First-principles data

HfCrSi (Pnma, orthorhombic), (010) slab, thickness t = 3.4 Å
functional: r2SCAN
workfunction: 3.97 eV

arsenopyrite-type RhP2, (100) slab, thickness t = 5.3 Å
functional: rev-vdW-DF2
workfunction: 5.22 eV

Pd3In (Pm-3m, cubic), (311) slab, thickness t = 6.0 Å
functional: r2SCAN
workfunction: 4.50 eV

Fe7GaAl4 (P-3m1, trigonal), (10-10) slab, thickness t = 3.5 Å
functional: PBEsol+SOC
workfunction: 4.24 eV

Hf2Zr2CN (Cmmm, orthorhombic), (100) slab, thickness t = 7.5 Å
functional: r²SCAN+SOC
workfunction: 3.49 eV

Mg2Co3Ga (P63/mmc, hexagonal), (10-10) slab, thickness t = 4.2 Å
functional: r2SCAN
workfunction: 3.45 eV

ScGeBiTe4, Sb-on-Te substitution (SbTe) (next to 3 Bi) in a sheet, 1 out of 16
functional: r2SCAN
remark: doubtful
workfunction: 6.10 eV

V5GaAl2 (I4/mmm), (100) surface, 7.3 Å film
functional: BEEF-vdW
workfunction: 4.60 eV

Sc2BiSe (R-3m), (10-10) surface, 5.7 Å film
functional: r²SCAN+D3(BJ)
workfunction: 3.61 eV

Fr2WOCl5 (I4mm, tetragonal), (100) slab, thickness t = 7.1 Å
functional: HISS
workfunction: 4.91 eV

MgPd5Zn2 (I4/mmm, tetragonal), (100) slab, thickness t = 10.2 Å
functional: vdW-DF-C09
workfunction: 4.41 eV

Ra2TeF2 (I4/mmm), (100) surface, 6.6 Å film
functional: HLE16
workfunction: 3.15 eV

NbMo2Se4Te2, Cr substituting for Mo (next to 6 Se) in a sheet, 1 in 6
functional: HSE06
remark: doubtful: the cells may differ in a second way, such as a distortion that only some of them made, so their differences needn't come from the stated change
workfunction: 5.41 eV

LaAu2ZnGa2 (P-3m1, trigonal), (11-20) slab, thickness t = 8.7 Å
functional: BEEF-vdW
workfunction: 4.11 eV

Pd2CuIn (I4/mmm, tetragonal), (100) slab, thickness t = 6.1 Å
functional: optB88-vdW
workfunction: 4.68 eV

Sc4Co2Cu (R-3m, rhombohedral), (0001) slab, thickness t = 14.1 Å
functional: HSE06
workfunction: 2.85 eV

HfRhNiZn (I-4m2, tetragonal), (100) slab, thickness t = 4.0 Å
functional: TASK
workfunction: 3.78 eV

Sc2AsSe, (11-20) film, about 10 Å thick ({110} on the underlying cubic axes)
functional: PBEsol
workfunction: 3.47 eV

Ir5Pt (Cmmm, orthorhombic), (010) slab, thickness t = 5.8 Å
functional: HSEsol
workfunction: 5.74 eV

Ag3Cu (P-6m2, hexagonal), (11-20) slab, thickness t = 5.6 Å
functional: r²SCAN+D4
workfunction: 4.16 eV

ScNbP (Pnma), (010) surface, 7.1 Å film
functional: HSE06
workfunction: 3.70 eV

CoAl3 (P42/mnm), (100) surface, 15.5 Å film
functional: OFR2
workfunction: 4.27 eV

ordered W0.5Mo0.5Ge2 (P4/mmm, tetragonal), (110) slab, thickness t = 7.0 Å
functional: r2SCAN
workfunction: 4.40 eV

Au2BrI, S substituting for I in a sheet, 1 in 9
functional: PBEsol
remark: doubtful
workfunction: 4.80 eV